Computed values

MACE-MPA-0 (machine-learned potential) predicts that the (11-20) surface of pilsenite (Bi4Te3) (space group R-3m) (8.9 Å film) has a specific surface energy of 0.31 J/m2.
DFT (LDA) gives a (11-20)-oriented surface of NiAs-type CrTe (space group P63/mmc) (4.0 Å thick layer) a vacuum work function of 4.26 eV.